| Crystal | Space group | System | experiment | Theory | Remark | Work function [eV] |
|---|---|---|---|---|---|---|
| B2NP(11-20) surface | No. 160 | 4.3 Å thick | - | DFT (PBEsol) | - | 5.53 |
| LiBi | P4/mmm | (110) surface, 9.4 Å film | - | DFT (PBE) | - | 3.75 |
| LaMn2Si2(101) surface | No. 139 | 3.8 Å thick | - | DFT (PBE) | - | 4.62 |
| AuCuIn2 | P-3m1 | (10-10) surface, 3.6 Å film | - | AM05 | - | 3.85 |
| Mo3TlTe3(0001) surface | No. 176 | 6.9 Å thick | - | DFT (PBE) | - | 4.31 |
| metallic silver(110) surface | - | 8.5 Å thick | work function 4.52 eV (single crystal, (110) face, photoelectric) | rSCAN | - | 4.31 |
| RuAl2(110) surface | No. 139 | 4.5 Å thick | - | DFT (PBE) | - | 4.50 |
| lanthanum dodecaboride(001) surface | No. 225 | 3.8 Å thick | - | DFT (PBE) | - | 4.90 |
| marcasite-type nickel diantimonide(010) surface | - | 9.5 Å thick | - | r2SCAN meta-GGA | - | 4.68 |
| titanium monosulphide | - | (11-20) surface slab, t ≈ 11 Å, outermost S atoms replaced with O | - | DFT (PBEsol) | - | 3.14 |
| niobium(IV) selenide | - | As replacing Se in a sheet, -0.75% in-plane biaxial strain, 12.5% As doping | - | DFT-LDA | doubtful | 5.58 |
| CuBi(11-20) surface | No. 194 | 6.5 Å thick | - | DFT (PBEsol) | - | 4.41 |